Compound & Space group & Method & Result \\
\hline
tetragonal Sr$_{8}$AsP$_{5}$ & I$\bar{4}$, #82 & r2SCAN+rVV10 & imaginary part of the dielectric constant due to interband transitions at 3 eV 9.9; imaginary part of the dielectric constant due to interband transitions at 5 eV 7.8 \\
orthorhombic Sn$_{7}$Ni$_{2}$La$_{3}$ & Cmmm, #65 & r2SCAN meta-GGA & imaginary part of the dielectric constant due to interband transitions at 0.5 eV 65; imaginary part of the dielectric constant due to interband transitions at 0.75 eV 48; imaginary part of the dielectric constant due to interband transitions at 1 eV 45; imaginary part of the dielectric constant due to interband transitions at 1.25 eV 35; imaginary part of the dielectric constant due to interband transitions at 1.5 eV 28; imaginary part of the dielectric constant due to interband transitions at 2 eV 19 \\
tetragonal Ni$_{4}$CoTi$_{5}$ & P4/mmm, #123 & r2SCAN meta-GGA & imaginary part of the dielectric constant due to interband transitions at 3 eV 22; imaginary part of the dielectric constant due to interband transitions at 5 eV 11 \\
orthorhombic OsY$_{2}$B$_{6}$ & Pbam, #55 & r2SCAN meta-GGA & imaginary part of the dielectric constant due to interband transitions at 0.5 eV 14; imaginary part of the dielectric constant due to interband transitions at 0.75 eV 9.4; imaginary part of the dielectric constant due to interband transitions at 1 eV 11; imaginary part of the dielectric constant due to interband transitions at 1.25 eV 10; imaginary part of the dielectric constant due to interband transitions at 1.5 eV 12; imaginary part of the dielectric constant due to interband transitions at 2 eV 14 \\
monoclinic GaPdMg$_{2}$ & P2$_{1}$/m, #11 & r2SCAN meta-GGA & imaginary part of the dielectric constant due to interband transitions at 3 eV 10; imaginary part of the dielectric constant due to interband transitions at 5 eV 4.0 \\
Sr7Ca & Fm-3m & r2SCAN meta-GGA & imaginary part of the dielectric constant due to interband transitions at 3 eV 2.3; imaginary part of the dielectric constant due to interband transitions at 5 eV 1.7 \\
cubic GaAu$_{6}$Ba$_{2}$Si & Fm$\bar{3}$m, #225 & r2SCAN meta-GGA & imaginary part of the dielectric constant due to interband transitions at 3 eV 16; imaginary part of the dielectric constant due to interband transitions at 5 eV 4.9 \\
skutterudite Ru$_{4}$TbP$_{12}$ & - & r2SCAN meta-GGA & imaginary part of the dielectric constant due to interband transitions at 0.5 eV 9.2; imaginary part of the dielectric constant due to interband transitions at 0.75 eV 13; imaginary part of the dielectric constant due to interband transitions at 1 eV 5.3; imaginary part of the dielectric constant due to interband transitions at 1.25 eV 4.9; imaginary part of the dielectric constant due to interband transitions at 1.5 eV 4.3; imaginary part of the dielectric constant due to interband transitions at 2 eV 12 \\
orthorhombic Hg$_{11}$K$_{3}$ & Immm, #71 & r2SCAN meta-GGA & imaginary part of the dielectric constant due to interband transitions at 0.5 eV 44; imaginary part of the dielectric constant due to interband transitions at 0.75 eV 20; imaginary part of the dielectric constant due to interband transitions at 1 eV 9.9; imaginary part of the dielectric constant due to interband transitions at 1.25 eV 12; imaginary part of the dielectric constant due to interband transitions at 1.5 eV 18; imaginary part of the dielectric constant due to interband transitions at 2 eV 14 \\
hexagonal AlCu$_{3}$Sc$_{2}$ & P6$_{3}$/mmc, #194 & r2SCAN meta-GGA & imaginary part of the dielectric constant due to interband transitions at 0.5 eV 67; imaginary part of the dielectric constant due to interband transitions at 0.75 eV 53; imaginary part of the dielectric constant due to interband transitions at 1 eV 39; imaginary part of the dielectric constant due to interband transitions at 1.25 eV 25; imaginary part of the dielectric constant due to interband transitions at 1.5 eV 28; imaginary part of the dielectric constant due to interband transitions at 2 eV 16 \\
YbGa2Se4 & Cccm & r2SCAN+rVV10 & imaginary part of the dielectric constant due to interband transitions at 0.5 eV 6.2; imaginary part of the dielectric constant due to interband transitions at 0.75 eV 3.8; imaginary part of the dielectric constant due to interband transitions at 1 eV 2.1; imaginary part of the dielectric constant due to interband transitions at 1.25 eV 1.6; imaginary part of the dielectric constant due to interband transitions at 1.5 eV 1.1; imaginary part of the dielectric constant due to interband transitions at 2 eV 0.93 \\
tetragonal NiMgCa$_{2}$Sr & P4/mmm, #123 & r2SCAN meta-GGA & imaginary part of the dielectric constant due to interband transitions at 3 eV 4.9; imaginary part of the dielectric constant due to interband transitions at 5 eV 2.7 \\
Pd8Al2Si & C2/m & r2SCAN meta-GGA & imaginary part of the dielectric constant due to interband transitions at 3 eV 11; imaginary part of the dielectric constant due to interband transitions at 5 eV 5.9 \\
hexagonal ZrHfN$_{2}$ & P6$_{3}$/mmc, #194 & r2SCAN meta-GGA & imaginary part of the dielectric constant due to interband transitions at 3 eV 7.8; imaginary part of the dielectric constant due to interband transitions at 5 eV 7.8 \\
orthorhombic Ir$_{2}$SrBa & Amm2, #38 & r2SCAN meta-GGA & imaginary part of the dielectric constant due to interband transitions at 0.5 eV 34; imaginary part of the dielectric constant due to interband transitions at 0.75 eV 16; imaginary part of the dielectric constant due to interband transitions at 1 eV 11; imaginary part of the dielectric constant due to interband transitions at 1.25 eV 11; imaginary part of the dielectric constant due to interband transitions at 1.5 eV 12; imaginary part of the dielectric constant due to interband transitions at 2 eV 13 \\
YPdGa2 & Cmcm & r2SCAN meta-GGA & imaginary part of the dielectric constant due to interband transitions at 3 eV 10; imaginary part of the dielectric constant due to interband transitions at 5 eV 9.5 \\
orthorhombic V$_{2}$NbTi$_{2}$B$_{6}$ & Cmmm, #65 & r2SCAN meta-GGA & imaginary part of the dielectric constant due to interband transitions at 0.5 eV 62; imaginary part of the dielectric constant due to interband transitions at 0.75 eV 46; imaginary part of the dielectric constant due to interband transitions at 1 eV 37; imaginary part of the dielectric constant due to interband transitions at 1.25 eV 30; imaginary part of the dielectric constant due to interband transitions at 1.5 eV 25; imaginary part of the dielectric constant due to interband transitions at 2 eV 21 \\
hexagonal Zn$_{6}$ScY$_{2}$ & P6/mmm, #191 & r2SCAN meta-GGA & imaginary part of the dielectric constant due to interband transitions at 0.5 eV 51; imaginary part of the dielectric constant due to interband transitions at 0.75 eV 33; imaginary part of the dielectric constant due to interband transitions at 1 eV 16; imaginary part of the dielectric constant due to interband transitions at 1.25 eV 20; imaginary part of the dielectric constant due to interband transitions at 1.5 eV 17; imaginary part of the dielectric constant due to interband transitions at 2 eV 11 \\
cubic In$_{2}$YCa & Fm$\bar{3}$m, #225 & r2SCAN meta-GGA & imaginary part of the dielectric constant due to interband transitions at 3 eV 9.6; imaginary part of the dielectric constant due to interband transitions at 5 eV 7.0 \\
Cu2Ge & Pnma & r2SCAN meta-GGA & imaginary part of the dielectric constant due to interband transitions at 3 eV 11; imaginary part of the dielectric constant due to interband transitions at 5 eV 8.4 \\
Cu2Au4GaSb & R-3m & r2SCAN meta-GGA & imaginary part of the dielectric constant due to interband transitions at 3 eV 11; imaginary part of the dielectric constant due to interband transitions at 5 eV 5.7 \\
tetragonal Pt$_{4}$Pd$_{2}$Mg$_{2}$P & I4/mmm, #139 & r2SCAN meta-GGA & imaginary part of the dielectric constant due to interband transitions at 3 eV 9.9; imaginary part of the dielectric constant due to interband transitions at 5 eV 6.2 \\
TaVMn4 & F-43m & r2SCAN meta-GGA & imaginary part of the dielectric constant due to interband transitions at 0.5 eV 92; imaginary part of the dielectric constant due to interband transitions at 0.75 eV 75; imaginary part of the dielectric constant due to interband transitions at 1 eV 57; imaginary part of the dielectric constant due to interband transitions at 1.25 eV 42; imaginary part of the dielectric constant due to interband transitions at 1.5 eV 39; imaginary part of the dielectric constant due to interband transitions at 2 eV 29 \\
tetragonal ZnRuY$_{2}$ & P4/mmm, #123 & r2SCAN meta-GGA & imaginary part of the dielectric constant due to interband transitions at 0.5 eV 46; imaginary part of the dielectric constant due to interband transitions at 0.75 eV 27; imaginary part of the dielectric constant due to interband transitions at 1 eV 18; imaginary part of the dielectric constant due to interband transitions at 1.25 eV 20; imaginary part of the dielectric constant due to interband transitions at 1.5 eV 17; imaginary part of the dielectric constant due to interband transitions at 2 eV 14 \\
rhombohedral Pd$_{6}$Ba$_{2}$BP & R$\bar{3}$m, #166 & r2SCAN meta-GGA & imaginary part of the dielectric constant due to interband transitions at 0.5 eV 76; imaginary part of the dielectric constant due to interband transitions at 0.75 eV 38; imaginary part of the dielectric constant due to interband transitions at 1 eV 17; imaginary part of the dielectric constant due to interband transitions at 1.25 eV 14; imaginary part of the dielectric constant due to interband transitions at 1.5 eV 11; imaginary part of the dielectric constant due to interband transitions at 2 eV 17 \\
tetragonal RhNi$_{2}$Ti$_{2}$ & P4/mbm, #127 & r2SCAN meta-GGA & imaginary part of the dielectric constant due to interband transitions at 0.5 eV 92; imaginary part of the dielectric constant due to interband transitions at 0.75 eV 51; imaginary part of the dielectric constant due to interband transitions at 1 eV 38; imaginary part of the dielectric constant due to interband transitions at 1.25 eV 31; imaginary part of the dielectric constant due to interband transitions at 1.5 eV 28; imaginary part of the dielectric constant due to interband transitions at 2 eV 23 \\
CsTl2Br4 & Cmcm & r2SCAN+rVV10 & imaginary part of the dielectric constant due to interband transitions at 3 eV 0.79; imaginary part of the dielectric constant due to interband transitions at 5 eV 4.4 \\
cubic Bi$_{2}$SnIn & Fm$\bar{3}$m, #225 & r2SCAN+rVV10 & imaginary part of the dielectric constant due to interband transitions at 3 eV 11; imaginary part of the dielectric constant due to interband transitions at 5 eV 2.5 \\
rhombohedral Sn$_{2}$Au$_{15}$Ca$_{2}$ & R$\bar{3}$m, #166 & r2SCAN meta-GGA & imaginary part of the dielectric constant due to interband transitions at 0.5 eV 102; imaginary part of the dielectric constant due to interband transitions at 0.75 eV 49; imaginary part of the dielectric constant due to interband transitions at 1 eV 41; imaginary part of the dielectric constant due to interband transitions at 1.25 eV 33; imaginary part of the dielectric constant due to interband transitions at 1.5 eV 22; imaginary part of the dielectric constant due to interband transitions at 2 eV 13 \\
cubic InIrCoZr & F$\bar{4}$3m, #216 & r2SCAN meta-GGA & imaginary part of the dielectric constant due to interband transitions at 0.5 eV 41; imaginary part of the dielectric constant due to interband transitions at 0.75 eV 23; imaginary part of the dielectric constant due to interband transitions at 1 eV 11; imaginary part of the dielectric constant due to interband transitions at 1.25 eV 14; imaginary part of the dielectric constant due to interband transitions at 1.5 eV 14; imaginary part of the dielectric constant due to interband transitions at 2 eV 12 \\
cubic Ni$_{6}$Y$_{2}$B & Fm$\bar{3}$m, #225 & r2SCAN meta-GGA & imaginary part of the dielectric constant due to interband transitions at 0.5 eV 76; imaginary part of the dielectric constant due to interband transitions at 0.75 eV 54; imaginary part of the dielectric constant due to interband transitions at 1 eV 38; imaginary part of the dielectric constant due to interband transitions at 1.25 eV 24; imaginary part of the dielectric constant due to interband transitions at 1.5 eV 28; imaginary part of the dielectric constant due to interband transitions at 2 eV 24 \\
rhombohedral IrFe$_{3}$ & R$\bar{3}$m, #166 & r2SCAN meta-GGA & imaginary part of the dielectric constant due to interband transitions at 0.5 eV 64; imaginary part of the dielectric constant due to interband transitions at 0.75 eV 55; imaginary part of the dielectric constant due to interband transitions at 1 eV 42; imaginary part of the dielectric constant due to interband transitions at 1.25 eV 34; imaginary part of the dielectric constant due to interband transitions at 1.5 eV 27; imaginary part of the dielectric constant due to interband transitions at 2 eV 20 \\